{"formula": "AsPTe3", "sg": "P2/m", "xc": "r2SCAN+D3(BJ)", "remark": "doubtful: the cell and its end members may not have kept one structure", "mixing energy relative to As2Te3 and P2Te3 in the R-3m structure [meV atom⁻¹]": 6.490}